Relaxed structures from a DFT study of an Al vacancy near the interface of Si3N4 on the polar faces of Al0.25Ga0.75N

They can include metastable forms and reference structures, such as a clean host or a free molecule. Learned potentials proposed many of the starting structures, and made any amorphous part.

A periodic cell (Al19Ga55H21N146Si50, charge +2, net moment 1 μB), relaxed in r2SCAN:
291
Lattice="11.4786 0 0 -0.4415 11.4701 0 -0.3003 -0.2072 23.7841" pbc="T T T"
H 7.252 10.302 0.021
N 10.194 1.206 0.479
N 0.041 6.626 0.535
N 9.175 4.407 0.687
N 6.995 1.985 0.794
N 3.83 2.712 0.837
N 0.747 3.517 0.841
N 6.091 5.027 0.761
N 2.125 8.902 0.825
N 10.558 9.687 0.817
N 4.299 11.086 0.778
N 8.297 7.372 0.912
N 5.248 8.044 0.904
N 1.63 0.424 0.951
N 3.103 5.798 0.96
N 7.46 10.421 1.003
Ga 8.748 2.499 1.239
Ga 1.792 7.051 1.346
Ga 10.136 7.854 1.298
Al 9.239 10.981 1.293
Ga 6.532 0.28 1.409
Ga 3.352 0.894 1.438
Al 0.399 1.68 1.36
Ga 5.687 3.194 1.382
Ga 2.569 4.088 1.45
Ga 10.954 4.869 1.397
Ga 7.835 5.575 1.437
Al 4.77 6.271 1.433
Al 0.84 10.192 1.397
Ga 6.988 8.632 1.544
Ga 3.903 9.33 1.474
N 9.214 10.968 3.217
N 0.36 1.753 3.293
N 8.794 2.519 3.266
N 5.662 3.329 3.348
N 10.974 4.839 3.319
N 1.743 7.114 3.346
N 10.106 7.841 3.268
N 0.863 10.083 3.318
N 6.521 0.214 3.363
N 3.475 0.952 3.401
N 2.566 4.052 3.406
N 7.832 5.562 3.373
N 4.834 6.336 3.361
N 3.902 9.32 3.404
N 6.958 8.618 3.464
Ga 1.67 0.443 3.933
Ga 6.994 2.02 3.91
Ga 9.205 4.295 3.933
Al 3.05 5.829 3.884
Ga 10.527 9.664 3.852
Ga 7.452 10.452 3.948
Ga 10.105 1.255 3.963
Ga 3.904 2.759 3.961
Ga 0.805 3.507 3.99
Al 6.091 5.064 3.956
Ga -0.019 6.614 3.952
Ga 8.35 7.355 3.97
Al 5.216 8.082 3.998
Al 2.143 8.851 3.96
Ga 4.344 11.14 4.008
N 3.024 5.837 5.817
N 10.489 9.689 5.782
N 10.114 1.254 5.948
N 6.98 1.968 5.894
N 3.898 2.751 5.905
N 9.254 4.321 5.893
N 6.119 5.056 5.851
N -0.006 6.572 5.91
N 5.19 8.143 5.891
N 2.166 8.839 5.864
N 7.411 10.48 5.916
N 1.666 0.433 5.983
N 0.775 3.527 5.978
N 8.372 7.392 5.956
N 4.366 11.125 5.966
Al 6.53 0.23 6.516
Ga 3.451 0.959 6.507
Ga 8.745 2.528 6.486
Ga 5.664 3.269 6.509
Ga 2.59 4.056 6.491
Al 10.982 4.833 6.488
Ga 7.883 5.575 6.459
Ga 4.784 6.327 6.493
Al 1.756 7.076 6.461
Ga 10.18 7.926 6.461
Ga 6.973 8.672 6.462
Al 3.873 9.376 6.495
Ga 0.775 10.077 6.46
Ga 9.2 10.932 6.509
Ga 0.396 1.727 6.709
N 10.742 8.285 8.346
N 0.449 9.455 8.326
N 6.508 0.237 8.438
N 3.673 1.089 8.425
N 8.682 2.584 8.433
N 10.961 4.91 8.386
N 7.83 5.581 8.412
N 1.844 7.004 8.356
N 6.898 8.684 8.429
N 3.847 9.352 8.408
N 5.622 3.319 8.481
N 2.638 4.019 8.459
N 4.87 6.34 8.466
N 9.147 10.979 8.482
N 0.326 1.812 8.768
Ga 9.21 4.357 9.026
Al 6.104 5.04 9.043
Ga 0.084 6.644 9.02
Al 5.16 8.121 9.022
Ga 9.948 1.311 9.066
Ga 6.939 2.03 9.094
Al 3.907 2.818 9.122
Ga 0.848 3.673 9.051
Ga 3.097 5.79 9.094
Ga 8.018 7.327 9.072
Ga 2.124 8.757 9.114
Ga 7.388 10.455 9.098
Ga 4.291 11.116 9.091
Ga 10.446 9.948 9.389
Al 0.433 1.722 10.795
N 9.21 4.336 10.942
N 6.15 5.032 10.933
N 0 6.67 10.936
N 8.369 7.424 10.892
N 5.209 8.125 10.909
N 10.08 1.307 11.05
N 3.912 2.783 11.018
N 2.992 5.862 11.037
N 4.233 11.076 11.03
N 7.049 2.002 11.062
N 0.849 3.554 11.067
N 2.159 8.843 11.084
N 7.441 10.44 11.05
N 10.554 9.823 11.306
Ga 10.983 4.881 11.522
Ga 6.473 0.194 11.599
Al 8.81 2.602 11.583
Ga 7.88 5.628 11.595
Ga 4.801 6.296 11.569
Ga 10.128 7.918 11.602
Ga 6.975 8.643 11.587
Al 3.921 9.285 11.64
Ga 5.698 3.265 11.66
Al 1.688 7.075 11.691
N 1.632 0.582 11.777
Ga 3.561 1.024 11.776
Ga 2.604 4.084 11.792
Ga 9.106 11.09 11.851
Ga 0.943 10.073 12.012
H 1.436 0.866 12.75
N 6.101 -0.03 13.41
H 3.978 1.235 13.372
N 8.959 2.953 13.383
N 10.805 5.206 13.442
N 6.987 8.279 13.443
N 8.094 5.785 13.489
N 5.016 6.119 13.455
N 1.406 7.139 13.549
N 10.005 7.823 13.483
N 4.056 8.691 13.569
N 5.593 3.177 13.711
N 2.958 4.278 13.651
N 9.026 0.006 13.82
H -0.007 4.533 13.862
Si 9.162 4.574 13.934
N 1.575 9.789 13.872
H 6.556 3.414 13.968
Si 8.408 7.429 14.015
H 4.253 9.619 13.981
Si -0.205 6.84 14.124
Si 5.495 7.622 14.058
Si 4.563 4.662 14.212
H 0.461 2.616 14.336
Si 5.526 1.32 14.398
Si 2.395 8.308 14.355
H 9.313 10.979 14.389
Si 6.945 11.195 14.499
Si 8.805 1.747 14.58
N 0.549 3.39 14.982
N 7.222 1.394 15.115
Si 2.178 3.903 15.118
Si 0.889 10.58 15.15
N 1.495 0.806 15.306
N 9.203 4.322 15.597
N 10.663 10.627 15.553
N 3.364 2.725 15.687
N 8.471 7.868 15.712
N 4.632 0.435 15.755
N 10.091 1.836 15.752
N 5.692 7.657 15.761
N 6.586 10.178 15.79
N 4.701 4.828 15.938
N -0.383 6.795 15.867
Si 10.613 3.456 16.03
N 2.804 8.035 16.03
Si -0.128 0.793 16.149
Si 3.003 1.166 16.125
H 9.032 5.104 16.218
N 1.945 5.252 16.237
Si 7.039 8.593 16.308
Si 4.53 3.332 16.832
Si 9.806 7.585 16.76
Si 4.377 7.92 16.768
N 1.295 10.047 16.78
Si 5.26 10.862 16.786
H 6.411 2.051 16.917
Si 0.499 5.749 17.011
Si 3.439 5.388 17.056
Si -0.367 10.196 17.184
N 4.245 9.567 17.394
N 11.077 4.203 17.465
Si 2.513 9.164 17.477
N 5.681 2.348 17.571
H 6.811 6.042 17.69
N 2.557 1.351 17.763
N 10.303 8.908 17.809
N -0.158 0.319 17.864
N 9.398 6.426 17.94
N 6.845 0.117 18.032
N 3.48 3.992 18.04
N 4.059 6.689 17.958
N 7.085 8.764 18.015
H 2.051 0.598 18.203
N 0.606 6.742 18.442
H 8.708 2.143 18.573
Si 7.925 5.987 18.651
Si 7.365 10.359 18.744
Si 2.659 2.723 18.785
Si 10.057 3.881 18.912
Si 5.901 1.272 19.012
N 9.638 2.203 18.977
N 8.353 4.423 19.197
Si 10.567 6.506 19.229
N 2.104 8.842 19.2
Si 10.35 0.683 19.29
N 8.974 10.668 19.366
Si 10.103 9.29 19.515
Si 6.499 8.12 19.581
Si 4.274 6.27 19.685
N 4.971 -0.077 19.81
N 1.295 3.019 19.824
Si 1.605 7.259 19.801
N 10.931 4.971 19.932
N 3.816 2.287 19.955
N 5.422 4.895 20.018
N 2.563 5.85 20.13
N 7.495 6.855 20.104
N 4.89 7.918 20.13
N 6.398 2.47 20.227
N 9.896 7.761 20.178
N 6.636 9.75 20.18
Si 7.107 4.039 20.295
N 2.136 0.313 20.358
Si 1.712 10.058 20.446
Si 1.127 4.645 20.472
N -0.034 9.884 20.463
Si 3.769 0.734 20.649
Si 4.889 3.361 20.606
Si 4.777 9.729 20.664
Si 1.123 1.59 20.911
N 10.982 0.932 21.002
H -0.392 10.7 20.977
Si 8.69 7.365 21.329
N 0.704 7.361 21.416
H 0.163 8.226 21.376
N 3.131 9.872 21.54
Si 7.258 10.089 21.778
N 8.365 0.279 22.02
N 7.344 4.316 22.035
N 0.774 4.822 22.186
N 9.544 6.023 22.22
N 8.204 8.741 22.183
H 7.557 0.829 22.335
N 4.066 0.941 22.327
N 4.5 3.642 22.264
N 5.526 10.144 22.269
Si 9.802 1.257 22.373
N 1.662 2.288 22.398
N 10.102 3.034 22.381
H 5.462 6.14 22.39
Si -0.165 6.234 22.495
Si 8.953 4.401 22.689
Si 5.76 4.749 22.787
Si 4.044 10.828 22.809
Si 3.416 2.409 22.896
Si 0.365 3.344 22.897
H 1.899 8.682 23.587
H 10.208 9.462 23.575
H 7.927 7.331 23.686
H 4.991 7.902 23.667

A periodic cell (Al19Ga55H21N146Si50, charge +3), relaxed in r2SCAN:
291
Lattice="11.4786 0 0 -0.4415 11.4701 0 -0.3003 -0.2072 23.7841" pbc="T T T"
H 7.243 10.299 0.02
N 10.194 1.205 0.474
N 0.04 6.627 0.532
N 9.172 4.406 0.684
N 6.991 1.983 0.798
N 3.829 2.712 0.834
N 0.744 3.517 0.84
N 6.089 5.026 0.758
N 2.124 8.903 0.82
N 10.556 9.688 0.811
N 4.295 11.087 0.776
N 8.295 7.371 0.911
N 5.245 8.045 0.899
N 1.63 0.43 0.959
N 3.096 5.795 0.97
N 7.456 10.42 1
Ga 8.747 2.5 1.253
Ga 10.13 7.858 1.307
Al 9.235 10.978 1.299
Ga 6.53 0.274 1.423
Al 0.386 1.689 1.372
Ga 5.683 3.195 1.396
Ga 10.95 4.869 1.406
Ga 7.835 5.576 1.444
Al 4.78 6.276 1.439
Ga 1.779 7.061 1.358
Al 0.835 10.184 1.403
Ga 3.362 0.896 1.453
Ga 2.562 4.073 1.463
Ga 3.903 9.331 1.483
Ga 6.987 8.631 1.551
N 9.212 10.968 3.214
N 0.361 1.751 3.29
N 8.792 2.518 3.263
N 5.659 3.326 3.349
N 10.973 4.839 3.318
N 1.746 7.113 3.341
N 10.106 7.842 3.267
N 0.864 10.089 3.312
N 6.516 0.216 3.365
N 3.469 0.952 3.397
N 2.568 4.056 3.406
N 7.828 5.562 3.372
N 4.827 6.334 3.355
N 3.901 9.323 3.404
N 6.955 8.617 3.463
Ga 6.991 2.018 3.929
Ga 9.202 4.295 3.942
Al 3.05 5.829 3.908
Ga 10.526 9.667 3.86
Ga 1.671 0.446 3.971
Ga 10.103 1.253 3.972
Ga 3.902 2.752 3.982
Ga 0.802 3.506 4.002
Al 6.089 5.062 3.965
Ga -0.021 6.614 3.96
Ga 8.349 7.356 3.979
Al 5.214 8.085 4.006
Al 2.144 8.856 3.968
Ga 7.449 10.452 3.959
Ga 4.337 11.145 4.031
N 3.024 5.839 5.824
N 10.491 9.69 5.782
N 10.112 1.257 5.946
N 6.977 1.969 5.897
N 3.892 2.747 5.912
N 9.253 4.322 5.893
N 6.116 5.055 5.853
N -0.004 6.573 5.909
N 5.191 8.142 5.892
N 2.166 8.839 5.864
N 7.411 10.481 5.916
N 1.665 0.436 5.98
N 0.775 3.527 5.977
N 8.373 7.392 5.956
N 4.361 11.128 5.972
Al 6.525 0.229 6.531
Ga 8.742 2.528 6.493
Ga 5.656 3.267 6.527
Ga 2.591 4.054 6.503
Al 10.982 4.833 6.493
Ga 7.881 5.575 6.465
Ga 4.786 6.329 6.505
Al 1.758 7.079 6.472
Ga 10.181 7.928 6.466
Ga 6.973 8.673 6.468
Al 3.875 9.38 6.505
Ga 0.778 10.085 6.47
Ga 9.2 10.934 6.513
Ga 3.446 0.959 6.605
Ga 0.399 1.722 6.723
N 10.745 8.284 8.346
N 0.452 9.451 8.326
N 6.525 0.23 8.443
N 8.673 2.589 8.435
N 10.962 4.915 8.387
N 7.834 5.584 8.415
N 1.849 7.005 8.363
N 6.906 8.682 8.431
N 3.856 9.354 8.412
N 3.575 1.063 8.482
N 5.622 3.329 8.488
N 2.642 4.018 8.463
N 4.874 6.344 8.472
N 9.155 10.98 8.482
N 0.298 1.826 8.763
Ga 0.853 3.672 9.044
Ga 9.211 4.356 9.025
Al 6.104 5.039 9.044
Ga 0.089 6.646 9.021
Al 5.164 8.129 9.022
Ga 9.935 1.316 9.065
Ga 6.927 2.026 9.086
Al 3.894 2.753 9.095
Ga 3.103 5.783 9.092
Ga 8.024 7.328 9.073
Ga 2.135 8.766 9.108
Ga 7.392 10.456 9.093
Ga 4.256 11.165 9.064
Ga 10.454 9.954 9.384
Al 0.442 1.716 10.773
N 9.214 4.335 10.944
N 6.156 5.036 10.937
N 0.004 6.669 10.939
N 8.374 7.424 10.896
N 5.217 8.123 10.913
N 3.92 2.787 11.021
N 2.998 5.859 11.043
N 7.451 10.437 11.049
N 4.245 11.071 11.026
N 10.086 1.307 11.051
N 7.053 2 11.064
N 0.855 3.55 11.068
N 2.163 8.841 11.085
N 10.561 9.823 11.304
Ga 10.988 4.877 11.512
Ga 6.477 0.186 11.58
Al 8.812 2.6 11.578
Ga 5.704 3.266 11.642
Ga 7.886 5.629 11.588
Ga 4.808 6.298 11.56
Ga 10.133 7.921 11.595
Ga 6.982 8.645 11.583
Al 3.926 9.289 11.623
Ga 3.563 1.017 11.719
Al 1.692 7.075 11.682
N 1.641 0.583 11.776
Ga 2.613 4.076 11.769
Ga 9.112 11.091 11.839
Ga 0.949 10.078 11.995
H 1.445 0.873 12.746
N 6.108 -0.05 13.399
H 4.027 1.248 13.368
N 8.959 2.954 13.383
N 10.803 5.208 13.44
N 6.988 8.283 13.447
N 8.091 5.787 13.489
N 5.012 6.122 13.457
N 10.007 7.824 13.483
N 1.414 7.127 13.553
N 4.056 8.69 13.569
N 5.6 3.182 13.712
N 2.97 4.273 13.659
N 9.027 0.008 13.819
H -0.009 4.537 13.853
Si 9.161 4.575 13.928
N 1.571 9.782 13.871
H 6.567 3.41 13.966
Si 8.409 7.43 14.01
H 4.254 9.623 13.969
Si -0.205 6.838 14.116
Si 5.495 7.629 14.052
Si 4.588 4.658 14.209
H 0.458 2.632 14.329
Si 2.398 8.309 14.342
Si 5.512 1.309 14.35
H 9.314 10.979 14.383
Si 6.947 11.192 14.489
Si 8.799 1.743 14.57
N 0.547 3.395 14.989
N 7.212 1.39 15.102
Si 2.168 3.917 15.123
Si 0.882 10.575 15.143
N 1.49 0.803 15.301
N 9.202 4.331 15.597
N 10.658 10.627 15.554
N 4.628 0.443 15.748
N 3.341 2.738 15.7
N 8.473 7.867 15.713
N 10.083 1.839 15.755
N 5.693 7.656 15.761
N 6.586 10.179 15.789
N 4.712 4.826 15.942
N -0.378 6.797 15.868
Si 10.604 3.458 16.028
N 2.807 8.034 16.032
Si -0.135 0.795 16.142
Si 2.995 1.162 16.113
H 9.033 5.119 16.208
N 1.952 5.259 16.249
Si 7.04 8.594 16.3
Si 4.535 3.332 16.824
Si 9.809 7.587 16.755
Si 4.382 7.92 16.766
N 1.29 10.047 16.779
Si 5.263 10.871 16.77
H 6.41 2.043 16.907
Si 0.494 5.753 17.009
Si 3.451 5.394 17.056
Si -0.37 10.199 17.18
N 4.239 9.575 17.382
N 11.077 4.205 17.466
Si 2.506 9.164 17.471
N 5.671 2.327 17.56
H 6.814 6.041 17.688
N 2.556 1.35 17.756
N 10.304 8.909 17.812
N -0.158 0.32 17.864
N 9.405 6.434 17.947
N 6.84 0.115 18.03
N 3.486 3.99 18.038
N 4.065 6.692 17.96
N 7.082 8.765 18.012
H 2.024 0.604 18.18
N 0.608 6.741 18.446
H 8.719 2.142 18.55
Si 7.93 5.986 18.644
Si 7.364 10.36 18.74
Si 2.661 2.715 18.781
Si 10.061 3.879 18.91
Si 5.893 1.263 19.009
N 9.637 2.204 18.982
N 8.359 4.426 19.197
Si 10.572 6.506 19.233
N 2.107 8.84 19.197
Si 10.351 0.685 19.288
N 8.972 10.67 19.364
Si 10.1 9.298 19.508
Si 6.503 8.127 19.575
Si 4.278 6.274 19.684
N 4.972 -0.085 19.811
N 1.309 3.018 19.832
Si 1.609 7.258 19.797
N 3.833 2.277 19.936
N 10.942 4.97 19.932
N 5.426 4.897 20.007
N 2.569 5.851 20.131
N 7.506 6.863 20.101
N 4.896 7.917 20.13
N 6.399 2.474 20.209
N 9.891 7.765 20.181
N 6.638 9.752 20.18
Si 7.116 4.038 20.294
N 2.136 0.311 20.351
Si 1.714 10.056 20.443
Si 1.139 4.645 20.477
N -0.035 9.878 20.465
Si 3.769 0.729 20.646
Si 4.889 3.363 20.6
Si 4.779 9.725 20.668
Si 1.12 1.583 20.912
N 10.982 0.927 21.002
H -0.397 10.688 20.988
Si 8.688 7.364 21.343
N 0.687 7.355 21.401
H 0.166 8.233 21.378
N 3.129 9.869 21.538
Si 7.257 10.094 21.78
N 8.361 0.283 22.017
N 7.343 4.312 22.031
N 0.779 4.82 22.188
N 9.544 6.018 22.215
N 8.2 8.742 22.183
N 4.068 0.94 22.321
N 4.497 3.64 22.255
N 5.525 10.144 22.266
H 7.556 0.827 22.351
Si 9.8 1.255 22.38
N 1.66 2.279 22.402
N 10.105 3.034 22.375
H 5.46 6.133 22.38
Si -0.168 6.229 22.503
Si 8.952 4.396 22.694
Si 5.759 4.746 22.79
Si 4.044 10.827 22.814
Si 3.418 2.405 22.899
Si 0.362 3.341 22.9
H 1.902 8.682 23.583
H 10.204 9.462 23.571
H 7.92 7.328 23.686
H 4.99 7.905 23.663

A periodic cell (Al19Ga55H21N146Si50, net moment 1 μB), relaxed in r2SCAN:
291
Lattice="11.4786 0 0 -0.4415 11.4701 0 -0.3003 -0.2072 23.7841" pbc="T T T"
H 7.256 10.326 0.015
N 10.195 1.207 0.472
N 0.042 6.636 0.536
N 9.173 4.413 0.679
N 6.99 1.988 0.774
N 3.831 2.723 0.831
N 0.748 3.529 0.835
N 6.09 5.034 0.763
N 2.124 8.906 0.83
N 10.561 9.688 0.81
N 4.304 11.087 0.776
N 1.634 0.425 0.938
N 3.103 5.815 0.93
N 8.302 7.378 0.914
N 5.245 8.049 0.901
N 7.464 10.43 0.997
Ga 8.739 2.506 1.241
Ga 10.139 7.864 1.322
Al 9.246 10.975 1.302
Ga 6.537 0.288 1.42
Ga 3.358 0.902 1.432
Al 0.403 1.687 1.35
Ga 5.689 3.196 1.392
Ga 2.578 4.109 1.447
Ga 10.95 4.88 1.397
Ga 7.835 5.579 1.442
Al 4.763 6.277 1.443
Ga 1.792 7.056 1.365
Al 0.838 10.196 1.402
Ga 6.986 8.64 1.539
Ga 3.902 9.336 1.484
N 8.787 2.527 3.247
N 9.223 10.949 3.218
N 0.355 1.767 3.263
N 5.664 3.333 3.348
N 10.962 4.858 3.307
N 10.101 7.851 3.281
N 0.859 10.086 3.313
N 6.528 0.219 3.365
N 3.49 0.966 3.377
N 2.575 4.072 3.391
N 7.824 5.558 3.365
N 4.823 6.34 3.366
N 1.735 7.121 3.361
N 6.947 8.624 3.447
N 3.898 9.328 3.407
Ga 1.679 0.459 3.906
Ga 10.094 1.252 3.935
Ga 6.995 2.025 3.932
Ga 9.202 4.297 3.95
Al 3.041 5.841 3.921
Ga 10.54 9.66 3.912
Ga 3.902 2.771 3.971
Ga 0.805 3.531 3.96
Al 6.087 5.068 3.97
Ga -0.033 6.622 3.986
Ga 8.332 7.354 3.973
Al 5.215 8.089 4.009
Al 2.139 8.865 3.981
Ga 7.455 10.446 3.965
Ga 4.345 11.151 4.019
N 2.999 5.862 5.847
N 1.687 0.477 5.885
N 10.09 1.239 5.879
N 6.981 1.971 5.904
N 3.893 2.774 5.908
N 0.778 3.567 5.906
N 9.252 4.312 5.899
N 6.106 5.057 5.857
N -0.031 6.58 5.938
N 8.336 7.374 5.91
N 5.191 8.143 5.891
N 2.171 8.864 5.879
N 10.526 9.667 5.859
N 7.419 10.469 5.919
N 4.369 11.135 5.967
Al 6.54 0.226 6.529
Ga 3.446 0.978 6.52
Ga 8.761 2.509 6.514
Ga 5.662 3.274 6.533
Ga 2.567 4.066 6.515
Al 10.984 4.819 6.52
Ga 7.875 5.571 6.494
Ga 4.774 6.335 6.516
Al 1.721 7.115 6.489
Ga 10.113 7.895 6.53
Ga 6.976 8.657 6.501
Al 3.891 9.379 6.518
Ga 0.828 10.163 6.503
Ga 9.211 10.934 6.535
Ga 0.381 1.757 6.578
N 6.537 0.224 8.44
N 3.663 1.089 8.426
N 10.986 4.838 8.415
N 7.829 5.574 8.431
N 1.733 7.111 8.385
N 6.945 8.64 8.448
N 3.926 9.34 8.418
N 0.783 9.966 8.429
N 0.308 1.83 8.477
N 8.732 2.521 8.457
N 5.631 3.317 8.496
N 2.613 4.036 8.482
N 4.83 6.336 8.478
N 10.098 7.937 8.476
N 9.205 10.935 8.492
Ga 9.203 4.326 9.019
Al 6.114 5.058 9.049
Ga -0.041 6.633 9.024
Ga 8.313 7.375 9.014
Al 5.228 8.105 9.035
Ga 10.095 1.256 9.096
Ga 6.968 2.015 9.091
Al 3.897 2.816 9.125
Ga 0.842 3.531 9.11
Ga 3.026 5.833 9.091
Ga 2.183 8.861 9.145
Ga 7.431 10.42 9.082
Ga 4.309 11.126 9.084
Ga 10.532 9.731 9.219
N 9.194 4.325 10.948
N 6.131 5.022 10.943
N 8.344 7.395 10.925
N 5.209 8.11 10.925
N 3.902 2.778 11.028
N 2.97 5.856 11.041
N -0.013 6.664 10.951
N 7.441 10.419 11.043
N 4.252 11.068 11.027
N 10.067 1.305 11.059
N 7.036 1.991 11.067
N 0.821 3.527 11.123
N 2.182 8.824 11.109
N 10.565 9.771 11.23
Ga 10.962 4.889 11.517
Ga 6.483 0.172 11.59
N 1.704 0.477 11.575
Al 0.34 1.756 11.574
Al 8.784 2.592 11.575
Ga 5.685 3.257 11.648
Ga 7.865 5.634 11.583
Ga 4.787 6.289 11.562
Ga 10.097 7.911 11.606
Ga 6.986 8.609 11.572
Al 3.931 9.281 11.642
Al 1.673 7.076 11.686
Ga 3.537 1.002 11.76
Ga 2.597 4.078 11.793
Ga 9.133 11.037 11.774
Ga 0.932 10.074 11.971
H 0.366 1.464 13.194
N 6.1 -0.049 13.408
H 3.995 1.228 13.373
N 8.954 2.945 13.383
N 10.794 5.203 13.451
N 8.079 5.774 13.499
N 5.003 6.119 13.459
N 9.998 7.82 13.5
N 6.982 8.283 13.457
N 1.401 7.133 13.558
N 4.056 8.69 13.581
N 5.59 3.173 13.714
N 2.956 4.273 13.662
N 9.022 -0.004 13.809
H -0.014 4.534 13.862
Si 9.15 4.567 13.932
N 1.57 9.79 13.871
H 6.556 3.408 13.963
Si 8.399 7.418 14.012
H 4.255 9.62 13.986
Si -0.212 6.837 14.121
Si 5.493 7.621 14.054
Si 4.563 4.658 14.21
H 0.452 2.639 14.306
Si 2.388 8.314 14.348
Si 5.522 1.308 14.378
H 9.318 10.972 14.362
Si 6.949 11.184 14.489
Si 8.813 1.724 14.565
N 0.55 3.385 15.004
N 7.223 1.384 15.107
Si 2.175 3.894 15.124
Si 0.893 10.589 15.144
N 1.512 0.798 15.377
N 9.2 4.319 15.601
N 10.666 10.635 15.553
N 3.367 2.725 15.705
N 8.467 7.858 15.719
N 4.638 0.433 15.765
N 10.084 1.832 15.764
N 5.691 7.651 15.766
N 6.588 10.175 15.795
N 4.706 4.829 15.944
N -0.382 6.79 15.874
Si 10.61 3.452 16.027
N 2.806 8.03 16.033
Si -0.117 0.8 16.145
Si 3.016 1.165 16.148
H 9.039 5.112 16.209
N 1.949 5.246 16.252
Si 7.037 8.589 16.302
Si 4.538 3.334 16.833
Si 9.807 7.584 16.756
Si 4.376 7.92 16.765
N 1.287 10.027 16.783
Si 5.263 10.859 16.779
H 6.405 2.039 16.902
Si 0.499 5.746 17.01
Si 3.446 5.387 17.058
Si -0.368 10.198 17.177
N 4.247 9.566 17.4
N 11.07 4.203 17.468
Si 2.512 9.158 17.472
N 5.692 2.349 17.571
H 6.811 6.044 17.694
N 2.586 1.347 17.793
N 10.299 8.911 17.808
N -0.154 0.318 17.872
N 9.399 6.431 17.946
N 6.853 0.116 18.033
N 4.061 6.689 17.962
N 7.085 8.763 18.015
N 3.495 3.995 18.052
H 2.033 0.61 18.203
N 0.607 6.741 18.447
H 8.735 2.136 18.516
Si 7.927 5.99 18.651
Si 7.37 10.356 18.74
Si 2.667 2.729 18.794
Si 10.057 3.882 18.91
Si 5.917 1.273 19.006
N 9.635 2.203 18.986
N 8.352 4.426 19.196
Si 10.567 6.508 19.23
N 2.109 8.841 19.204
Si 10.353 0.683 19.288
N 8.975 10.667 19.371
Si 10.107 9.292 19.51
Si 6.5 8.122 19.579
Si 4.275 6.273 19.683
N 4.976 -0.064 19.812
N 1.29 3.023 19.822
Si 1.605 7.261 19.803
N 10.926 4.973 19.934
N 3.803 2.303 19.985
N 5.425 4.901 20.02
N 2.564 5.852 20.134
N 7.498 6.858 20.106
N 4.892 7.92 20.133
N 6.395 2.476 20.226
N 9.901 7.765 20.179
N 6.636 9.752 20.178
Si 7.108 4.043 20.295
N 2.138 0.315 20.369
Si 1.716 10.06 20.445
Si 1.122 4.649 20.471
N -0.03 9.886 20.463
Si 4.891 3.369 20.611
Si 3.771 0.742 20.652
Si 4.78 9.737 20.662
Si 1.124 1.595 20.911
N 10.984 0.934 21.003
H -0.388 10.703 20.975
Si 8.693 7.37 21.328
N 0.707 7.367 21.42
H 0.167 8.232 21.378
N 3.137 9.878 21.538
Si 7.261 10.094 21.775
N 8.365 0.284 22.016
N 7.346 4.32 22.033
N 0.772 4.829 22.184
N 9.545 6.028 22.218
N 8.207 8.746 22.177
N 4.07 0.945 22.331
N 4.507 3.65 22.267
N 5.53 10.15 22.265
H 7.561 0.826 22.356
Si 9.803 1.259 22.377
N 1.665 2.298 22.395
N 10.104 3.038 22.377
H 5.472 6.145 22.388
Si -0.163 6.242 22.503
Si 8.955 4.405 22.689
Si 5.763 4.755 22.794
Si 4.05 10.833 22.812
Si 3.421 2.417 22.896
Si 0.366 3.351 22.897
H 1.9 8.678 23.592
H 10.208 9.456 23.57
H 7.941 7.331 23.687
H 4.978 7.899 23.664
